First-principles data

When KAgO2 (space group Imma, no. 74) is calculated with r2SCAN+rVV10, the shear modulus is 29 GPa and the Young's modulus is 78 GPa. We ran r2SCAN+U on calcite-type FeBO3 (space group R-3c, no. 167) and found that its shear modulus is 104 GPa and its Young's modulus is 264 GPa. Measurements on it find a shear modulus of 115.1 GPa (trigonal, 298 K, Hill average of single-crystal stiffnesses, Brillouin scattering). We ran PBE on LuIrSi (space group Pnma, no. 62) and found that its shear modulus is 84 GPa and its Young's modulus is 214 GPa. When Sc2Co (space group I4/mcm, no. 140) is calculated with r2SCAN, the shear modulus is 13 GPa and the Young's modulus is 36 GPa. We ran r2SCAN on BaSrTiGeO6 (space group R3m, no. 160) and found that its shear modulus is 119 GPa and its Young's modulus is 293 GPa. When GdNiGa4 (space group Cmcm) is calculated with r2SCAN+rVV10, the shear modulus is 55 GPa and the Young's modulus is 139 GPa. When CaMn7O12 (space group Im-3) is calculated with r2SCAN+U, the shear modulus is 82.7 GPa and the Young's modulus is 218 GPa. We ran PBE on CeIrPtB2 (space group Fdd2, no. 43) and found that its shear modulus is 39.6 GPa and its Young's modulus is 110 GPa. When MgCd3Se4 (space group I-42m) is calculated with r2SCAN+rVV10, the shear modulus is 15 GPa and the Young's modulus is 41 GPa. When RuP3 (space group Im-3) is calculated with PBE, the shear modulus is 61 GPa and the Young's modulus is 161 GPa. We ran r2SCAN on W2AlSi3 (space group P4mm, no. 99) and found that its shear modulus is 159 GPa and its Young's modulus is 384 GPa. We ran r2SCAN on TiHg (space group P4/nmm, no. 129) (spin polarisation off) and found that its shear modulus is 20 GPa and its Young's modulus is 57 GPa. When GdPtPb (space group P-62m, no. 189) is calculated with r2SCAN, the shear modulus is 45 GPa and the Young's modulus is 117 GPa. We ran r2SCAN on CeRhPt2 (space group P-3m1, no. 164) and found that its shear modulus is 67 GPa and its Young's modulus is 179 GPa. When NaLuCr2O8 (space group I-4) is calculated with r2SCAN, the shear modulus is 47 GPa and the Young's modulus is 121 GPa. We ran r2SCAN+rVV10 on Al3AsO6 (space group P-3) and found that its shear modulus is 52 GPa and its Young's modulus is 128 GPa.